Calculated properties

V2CoPd(110) surface in P4/mmm, 7.4 Å thin film by MS-PBEl (remark: doubtful: it includes the strain energy of another functional's geometry) → specific surface energy 2.53 J/m²